DFT results

With r2SCAN+rVV10, we obtain for UO₂(OH)₂ (No. 64) a mean Bader charge on uranium atoms of 3.08 e, a mean Bader charge on oxygen atoms of -1.08 e and a mean Bader charge on hydrogen atoms of 0.62 e.

With r2SCAN+U, we obtain for KNaMoF₆ (No. 163) a mean Bader charge on potassium atoms of 0.92 e, a mean Bader charge on sodium atoms of 0.91 e, a mean Bader charge on molybdenum atoms of 2.62 e and a mean Bader charge on fluorine atoms of -0.74 e.

With DFT-r2SCAN, we obtain for Li₃LaAs₂ (No. 164) a mean Bader charge on lithium atoms of 0.86 e, a mean Bader charge on lanthanum atoms of 1.66 e and a mean Bader charge on arsenic atoms of -2.12 e.

Calculations on ZnInAlS₄ (No. 82) with DFT-r2SCAN yield a mean Bader charge on zinc atoms of 0.97 e, a mean Bader charge on indium atoms of 1.36 e, a mean Bader charge on aluminum atoms of 2.34 e and a mean Bader charge on sulfur atoms of -1.17 e.

With r2SCAN+rVV10, we obtain for BaCaSe₂ (No. 194) a mean Bader charge on barium atoms of 1.40 e, a mean Bader charge on calcium atoms of 1.51 e and a mean Bader charge on selenium atoms of -1.46 e.

With DFT-r2SCAN, we obtain for Ni2Cu2AuZn2 (C2/m) a mean Bader charge on nickel atoms of 0.00 e, a mean Bader charge on copper atoms of -0.01 e, a mean Bader charge on gold atoms of -0.65 e and a mean Bader charge on zinc atoms of 0.34 e.

Calculations on C₁₁H₇Cl₂NS (No. 4) with r2SCAN+rVV10 yield a mean Bader charge on carbon atoms of 0.09 e, a mean Bader charge on hydrogen atoms of 0.07 e, a mean Bader charge on nitrogen atoms of -1.28 e, a mean Bader charge on sulfur atoms of 0.19 e and a mean Bader charge on chlorine atoms of -0.22 e.

With DFT-r2SCAN, we obtain for Ba₂RhPtZn₆ (No. 225) a mean Bader charge on barium atoms of 1.29 e, a mean Bader charge on rhodium atoms of -1.12 e, a mean Bader charge on platinum atoms of -1.46 e and a mean Bader charge on zinc atoms of 0.00 e.